Formula & Space group & Method & Result \\
\hline
KNpS$_{3}$Zn & Cmcm, #63 & r2SCAN+rVV10 shifted to the HSE06 gap & computed absorption threshold measured from the band-gap energy 0.12 eV; photon energy hν at the 10 per micron onset of direct absorption 2.36 eV; ideal PCE at 0.5 μm absorber thickness (direct transitions only) 25.0 % \\
AsSb$_{3}$Te$_{6}$ & P2$_{1}$/m, #11 & r2SCAN+rVV10 shifted to the HSE06 gap & computed absorption threshold measured from the band-gap energy 0.19 eV; photon energy hν at the 10 per micron onset of direct absorption 1.06 eV; α$_{dir}$(589 nm) 63 per μm; ideal PCE at 0.5 μm absorber thickness (direct transitions only) 7.3 % \\
HfNa$_{2}$SSe$_{2}$ & C2/m, #12 & r2SCAN shifted to the HSE06 gap & computed absorption threshold measured from the band-gap energy 0.44 eV; photon energy hν at the 10 per micron onset of direct absorption 3.05 eV; α$_{dir}$(589 nm) 0.00 per μm; ideal PCE at 0.5 μm absorber thickness (direct transitions only) 5.0 % \\
BiK$_{2}$ScTe$_{4}$ & P2/m, #10 & r2SCAN+rVV10 shifted to the HSE06 gap & computed absorption threshold measured from the band-gap energy 0.02 eV; photon energy hν at the 10 per micron onset of direct absorption 2.34 eV; α$_{dir}$(589 nm) 0.00 per μm; ideal PCE at 0.5 μm absorber thickness (direct transitions only) 19.0 % \\
BaMoO$_{6}$U & C2/c, #15 & r2SCAN+U shifted to the HSE06 gap & computed absorption threshold measured from the band-gap energy 0.21 eV; photon energy hν at the 10 per micron onset of direct absorption 2.65 eV; α$_{dir}$(589 nm) 1.6 per μm; ideal PCE at 0.5 μm absorber thickness (direct transitions only) 18.4 % \\
CeTcH4 & Ama2, No. 40 & r2SCAN shifted to the HSE06 gap & computed absorption threshold measured from the band-gap energy 0.34 eV; photon energy hν at the 10 per micron onset of direct absorption 2.21 eV; α$_{dir}$(589 nm) 0.00 per μm; ideal PCE at 0.5 μm absorber thickness (direct transitions only) 16.4 % \\
BiThNTe2 & P4/nmm & r2SCAN+rVV10 shifted to the HSE06 gap & computed absorption threshold measured from the band-gap energy 0.22 eV; photon energy hν at the 10 per micron onset of direct absorption 1.02 eV; α$_{dir}$(589 nm) 48 per μm; ideal PCE at 0.5 μm absorber thickness (direct transitions only) 18.2 % \\
Ba$_{2}$Pb & Pnma, #62 & r2SCAN shifted to the HSE06 gap & computed absorption threshold measured from the band-gap energy 0.05 eV; photon energy hν at the 10 per micron onset of direct absorption 1.15 eV; α$_{dir}$(589 nm) 60 per μm; ideal PCE at 0.5 μm absorber thickness (direct transitions only) 7.5 % \\
CsP$_{3}$Rb & Fmmm, #69 & r2SCAN+rVV10 shifted to the HSE06 gap & computed absorption threshold measured from the band-gap energy 0.42 eV; photon energy hν at the 10 per micron onset of direct absorption 2.02 eV; α$_{dir}$(589 nm) 14 per μm; ideal PCE at 0.5 μm absorber thickness (direct transitions only) 20.5 % \\
Cl$_{6}$CuMnNa$_{2}$ & P1, #1 & r2SCAN+U shifted to the HSE06 gap & computed absorption threshold measured from the band-gap energy 0.09 eV; photon energy hν at the 10 per micron onset of direct absorption 2.33 eV; α$_{dir}$(589 nm) 0.00 per μm; ideal PCE at 0.5 μm absorber thickness (direct transitions only) 9.1 % \\